Q: What does rVV10 give for At₈BeZn₃ [C2, monoclinic]?
A: The formation enthalpy is -0.52 eV/atom.

Q: What does HSE06 hybrid DFT give for SiZr₂ [I4/mcm, tetragonal] ((001) biaxial strain, ε = -1.6%)?
A: The electronic density of states near the Fermi level (within about 0.2 eV) is 0.384 states/eV per atom, the strain energy is 8.659 meV atom⁻¹ and the mean in-plane stress (negative in compression) is -4.703 GPa.

Task: estimate the HSE06 hybrid DFT result for Be₃CdSe₂Te₂ [R3m, rhombohedral].
Answer: electron effective mass m* 0.22 m0

Q: What does DFT (PBEsol) give for Br₆CsIn₂Y [R3, rhombohedral] (remark: doubtful: two programs disagree under PBEsol)?
A: The theoretical energy gap is 2.74 eV.